Simulation summary

At the r2SCAN+rVV10 level, trisilylamine adsorbed on bare Ru(0001) (coverage 0.99 per nm², reacted: split into Si3NH6 (on Ru) and 3 × H (on Ru), 3 Si-H bonds opened) shows a min. d(Si–Ru), adsorbate Si to surface Ru of 2.35 Å, a min. d(N–Ru), adsorbate N to surface Ru of 2.20 Å and a min. d(H–Ru), adsorbate H to surface Ru of 1.71 Å.
At the rev-vdW-DF2 level, SiFCH3 on Ru/Si-terminated RuSi(110) (CsCl prototype) shows a minimum bond length from adsorbed-species silicon to surface ruthenium of 2.45 Å, a shortest silicon-silicon bond from adsorbate to surface of 2.92 Å, a C–H bond length in the adsorbate of 1.10 Å, a C–Si bond length in the adsorbate of 1.87 Å and a Si–F bond length in the adsorbate of 1.64 Å.
According to r2SCAN+rVV10, SiF4 adsorbed on a bare RuAl(110) slab (coverage 1.00 per nm², intact) (remark: partly dissociated, with a bond stretched by over 18%; at best metastable, as a reacted form is lower in r2SCAN+rVV10) has a min. d(Si–Ru), adsorbate Si to surface Ru of 2.37 Å, a min. d(F–Ru), adsorbate F to surface Ru of 2.36 Å, a min. d(F–Al), adsorbate F to surface Al of 1.88 Å and a largest Si-F bond length change, adsorbed minus free molecule of 0.309 Å.